Calculated properties

r2SCAN meta-GGA run on Zn2Cu2O3 [C2] finished: computed least direct gap = 1.44 eV
HSE06 hybrid DFT run on Rh3CrO6 [P21/c] finished: computed least direct gap = 2.69 eV, density = 7.42 g/cm³
HSE06 hybrid DFT run on Sr2Pb [Pnma] finished: computed least direct gap = 0.26 eV
r2SCAN+rVV10 run on beta-PbF2 finished: computed least direct gap = 5.02 eV; vs lab value: band gap = 5.0 eV (CaF2 type, approximate)
HSE06 hybrid DFT run on MoNbSr2O6 [P21/c] finished: computed least direct gap = 1.54 eV
HSE06 hybrid DFT run on Zr2P4O11F6 [C2/m] finished: computed least direct gap = 6.16 eV
HSE06 hybrid DFT run on CaBaGe [Pnma] finished: computed least direct gap = 0.66 eV, computed band gap with spin-orbit coupling = 0.66 eV
r2SCAN meta-GGA run on Zn3GaN3 [Pmn21] finished: computed least direct gap = 0.21 eV
r2SCAN+rVV10 run on ZrPrCl7 [P21/c] (remark: 4f levels left out) finished: computed least direct gap = 3.75 eV
r2SCAN meta-GGA run on Al2ScN3 [P63mc] finished: computed least direct gap = 3.79 eV
r2SCAN+rVV10 run on HfAu2S3 [C2/m] finished: computed least direct gap = 0.78 eV
r2SCAN+U run on Fe6BaO10 [Fm-3] finished: computed least direct gap = 2.61 eV
HSE06 hybrid DFT run on PtNbCuS4 [I-4] finished: computed least direct gap = 1.62 eV
r2SCAN+rVV10 run on CuAuO(SeO3) [P-1] finished: computed least direct gap = 1.24 eV
HSE06 hybrid DFT run on IrGa2O6 [P42/mnm] finished: computed least direct gap = 1.28 eV
HSE06 hybrid DFT run on Be4O3CN2 [Amm2] finished: computed least direct gap = 5.60 eV